SiO2 layer on the (001) surface of silicon, O atom (bonded to 2 Si at 1.63 to 1.67 Å with an angle of 135°; 2.4 Å from the defect's centre; 0.4 Å into the Si from the interface) at an O vacancy (charge 0; 1.4 Å into the amorphous SiO2 from the interface) in a stack | HSE06 (remark: one small model of the interface) | IAO-derived net atomic charge q(O) in the ground state -0.89 e
amorphous SiO2 with an amorphous HfO2 overlayer, O atom (bonded to 1 Si at 1.64 Å and 2 Hf at 2.15 to 2.28 Å; 2.3 Å from the defect's centre; 1.2 Å into the amorphous HfO2 from the interface) at an O vacancy (charge +1; spin moment 1 μB; 2.7 Å into the amorphous HfO2 from the interface) in a stack | HSE06 (remark: one small model of the interface; includes a wider rearrangement of the stack) | IAO-derived net atomic charge q(O) in the ground state -0.87 e
HfO2/SiO2 on Si(001) (model 2), O atom (bonded to 2 Si at 1.60 to 1.61 Å with an angle of 140°; 1.9 Å into the amorphous SiO2 from the SiO2/HfO2 interface nearest the channel's upper face) in a stack | HSE06 (remark: one small model of the interface) | IAO-derived net atomic charge q(O) in the ground state -0.91 e
amorphous Al2O3 on amorphous InGaZn4O7, O atom (bonded to 1 Al at 1.74 Å and 2 In at 2.09 to 2.14 Å; 2.3 Å into the amorphous InGaZn4O7 from the interface) in a stack | HSE06 (remark: one small model of the interface) | IAO-derived net atomic charge q(O) in the ground state -0.90 e
amorphous Al2O3 with an amorphous ZrO2 overlayer, O atom (bonded to 4 Zr at 2.12 to 2.29 Å; 4.4 Å into the amorphous ZrO2 from the interface) in a stack | HSE06 (remark: one small model of the interface) | IAO-derived net atomic charge q(O) in the ground state -0.80 e